Simulation summary

We ran r2SCAN+rVV10//rev-vdW-DF2 on HCOOH(ads) → HCO(ads) + OH(ads) on Cl-covered Mo(110), initial Cl coverage 8.9 atoms nm⁻² (1.12 nm² cell) (remark: the same calculation in rev-vdW-DF2 missed its lab check on clean surfaces' barriers; the layer rearranges into a higher form than its reference, and a lower one may exist) and found that its activation energy (E$_a$) relative to the adsorbed reactant state is 0.72 eV, its reverse activation barrier from the separately adsorbed products is 1.79 eV and its TS energy vs. gas-phase reactant is 0.43 eV. When the Cl-transfer step from adsorbed SiCl2CH3 to the Ru(0001) surface, SiCl2CH3* → SiClCH3* + Cl* is calculated with r2SCAN+rVV10//rev-vdW-DF2 (remark: the same calculation in rev-vdW-DF2 missed its lab check), the activation energy (E$_a$) relative to the adsorbed reactant state is 0.09 eV. We ran optB88-vdW//rev-vdW-DF2 on the reaction CCHCHCCHC* → CHCCHCHC* + C* on Rh(111) precovered with 4.0 CO per nm² (1.01 nm² cell) (remark: the same calculation in rev-vdW-DF2 missed its lab check on clean surfaces' barriers) and found that its activation energy (E$_a$) relative to the adsorbed reactant state is 1.26 eV, its reverse activation barrier from the separately adsorbed products is 1.14 eV and its coverage-induced shift of the transition-state energy from its clean-surface value, both relative to the gas phase is 0.06 eV.